Computed values

Crystal  Space group  Functional  Result
Cd2ZnS3  #44  DFT-r2SCAN  density 4.59 g/cm³; energy above competing phases 12 meV/atom
Sm4AlSe2(011) surface  #63  r²SCAN+rVV10  work function 2.8 eV
manganese antimonate (MnSb2O6)  #150  r²SCAN+U  bulk modulus 159 GPa
Mn3Al2B2  #65  PBEsol+DMFT at 600 K with a fixed double counting  magnetic ions' share of the states at the poorer edge of the gap by DMFT, taken as 0 if there is no gap or a wide band sets it 0.00 %; mean lasting moment of the Mn atoms by DMFT 1.50 μB